Simulation summary

Task: estimate the DFT (r2SCAN) result for MoNi4 in I4/m (+1% biaxial strain in the (001) plane).
Answer: average DOS within approximately ±0.2 eV of the Fermi level 0.991 states/eV per atom

Q: What does DFT (PBEsol) give for AgMo in Cmmm, orthorhombic (uniaxial strain ∥ [001]: +2%, transverse dimensions constant)?
A: The average DOS within approximately ±0.2 eV of the Fermi level is 0.690 states/eV per atom, the average Fermi velocity is 5.488 10⁵ m/s, the E_strain is 4.560 meV/atom and the uniaxial normal stress (compression negative) is 4.916 GPa.

Task: estimate the DFT (PBEsol) result for Co2RhIr in Cm, monoclinic.
Answer: average DOS within approximately ±0.2 eV of the Fermi level 1.439 states/eV per atom, average Fermi velocity 3.063 10⁵ m/s, spin polarization near E_F -3.58 % and largest on-site spin moment 1.183 μB

Q: What does DFT-LDA give for CuAl2 in I4/mmm (on the lattice of RuAl2)?
A: The average DOS within approximately ±0.2 eV of the Fermi level is 0.403 states/eV per atom and the average Fermi velocity is 10.12 10⁵ m/s.

Q: What does PBE+D3(BJ) give for SnWS2Se2 in P3m1?
A: The average DOS within approximately ±0.2 eV of the Fermi level is 0.238 states/eV per atom.

Q: What does DFT (r2SCAN) give for omega-phase zirconium?
A: The average DOS within approximately ±0.2 eV of the Fermi level is 0.912 states/eV per atom and the average Fermi velocity is 3.363 10⁵ m/s.

Q: What does DFT (r2SCAN) give for Sn5Ge3 in P-43m, cubic (remark: doubtful)?
A: The average DOS within approximately ±0.2 eV of the Fermi level is 0.028 states/eV per atom.

Task: estimate the rev-vdW-DF2 result for PtSnSe4 in P2/m, monoclinic.
Answer: average DOS within approximately ±0.2 eV of the Fermi level 0.094 states/eV per atom

Q: What does optB88-vdW give for Laves phase Bi2K (remark: doubtful)?
A: The average DOS within approximately ±0.2 eV of the Fermi level is 0.638 states/eV per atom.

Task: estimate the DFT (PBEsol) result for Mn3SnN in Pm-3m (on the lattice of Mn3GaN).
Answer: average DOS within approximately ±0.2 eV of the Fermi level 0.815 states/eV per atom, spin polarization near E_F -46.17 % and largest on-site spin moment 0.644 μB
Experiment gives unstrained Mn3SnN (T1 tetragonal (c/a > 1)) an ordered moment of 3.5 μB (for Mn, Mn(III) site, approximate, preliminary data, neutron diffraction).

Q: What does DFT (PBEsol) give for Mo2O3S3 in C2/m, monoclinic?
A: The average DOS within approximately ±0.2 eV of the Fermi level is 0.340 states/eV per atom.

Q: What does MS2 give for In2BSb3 in P-3m1, trigonal?
A: The average DOS within approximately ±0.2 eV of the Fermi level is 0.439 states/eV per atom.

Task: estimate the RPBE result for Al2MnRu in P4/mmm, tetragonal.
Answer: average DOS within approximately ±0.2 eV of the Fermi level 0.561 states/eV per atom, average Fermi velocity 3.536 10⁵ m/s, spin polarization near E_F -46.52 % and largest on-site spin moment 2.390 μB

Q: What does DFT (PBE) give for ZnPtY2 in P4/mmm, tetragonal (biaxial ε_∥ = -0.5%, (001) plane)?
A: The average DOS within approximately ±0.2 eV of the Fermi level is 0.596 states/eV per atom, the average Fermi velocity is 4.437 10⁵ m/s, the E_strain is 0.579 meV/atom and the mean biaxial stress (tension positive) is -0.689 GPa.

Task: estimate the DFT (PBE) result for WVSi2 in Pmm2.
Answer: average DOS within approximately ±0.2 eV of the Fermi level 0.659 states/eV per atom and average Fermi velocity 3.539 10⁵ m/s

Task: estimate the revTPSS result for NiRu2Fe2 in I4mm, tetragonal.
Answer: average DOS within approximately ±0.2 eV of the Fermi level 1.183 states/eV per atom, spin polarization near E_F -22.93 % and largest on-site spin moment 2.683 μB